B in place of Si at the interface of ZrSi(001) on Si(111) (1.95×10¹⁴ per cm²) was studied in r²SCAN (remark: a nearly equal site gives another shift; the contact is strongly strained; a lone dopant may differ; an idealized interface; this method failed its lab check), where its E_rel (Si site, ZrSi interior, main interface site = 0) equals 0.53 eV.